crystal; symmetry; functional; calculated band gap [eV]
CaNiSn; P4/nmm; DFT-PBEsol; 0.00
NiSiGe; F-43m; DFT (r2SCAN); 0.00